Calculated properties

r2SCAN meta-GGA gives the (001) facet of hafnium zirconium oxide Hf3ZrO in Cm, monoclinic a surface energy per unit area of 1.83 J/m^2.
r²SCAN+rVV10 predicts that the (100) facet of tin vanadium oxide SnV4O12 in C2, monoclinic has a surface energy per unit area of 0.66 J/m^2.
r2SCAN meta-GGA gives the (10-13) facet of calcium lead oxide Ca9Pb3O2 in P-3m1, trigonal a surface energy per unit area of 0.87 J/m^2.
r2SCAN meta-GGA gives the (10-1) facet of hafnium iridium germanide Hf2IrGe in P2_1/m, monoclinic a surface energy per unit area of 1.62 J/m^2.
r2SCAN meta-GGA predicts that intermetallic Tc4Al3 (001) in I4/mmm, tetragonal has a surface energy per unit area of 1.58 J/m^2.
r2SCAN meta-GGA predicts that the (101) facet of scandium niobium carbide ScNb4C4 in C2/m, monoclinic has a surface energy per unit area of 2.05 J/m^2.
r2SCAN meta-GGA gives the (111) facet of indium titanium oxide In2Ti2O7 in C2/m, monoclinic a surface energy per unit area of 1.07 J/m^2.
r2SCAN meta-GGA gives the (11-20) surface of BaSnSi3O9 in P-6c2 a surface energy per unit area of 1.58 J/m^2.
r²SCAN+rVV10 predicts that the (01-12) facet of palladium germanide Pd25Ge9 in P-3, trigonal has a surface energy per unit area of 1.76 J/m^2.
r²SCAN+rVV10 predicts that the (010) facet of strontium tin selenide Sr2SnSe4 in Ama2, orthorhombic has a surface energy per unit area of 0.52 J/m^2.
r2SCAN meta-GGA predicts that the (110) surface of ZrCu4Ag in F-43m has a surface energy per unit area of 1.90 J/m^2.
r2SCAN meta-GGA predicts that CuAl2-type diiron boride (111) has a surface energy per unit area of 2.84 J/m^2.
r²SCAN+D4 gives AsTeS2 (10-1) in P1, triclinic a surface energy per unit area of 0.27 J/m^2.
r²SCAN+D3 gives the (11-20) facet of rubidium telluride Rb2Te2 in P-62m, hexagonal a surface energy per unit area of 0.24 J/m^2.
r²SCAN+rVV10 gives sodalite-type Sr4Al6O12Se (310) (remark: may be polar) a surface energy per unit area of 1.50 J/m^2.
r2SCAN meta-GGA gives the (011) surface of CaPtO3 in Cmcm a surface energy per unit area of 1.58 J/m^2.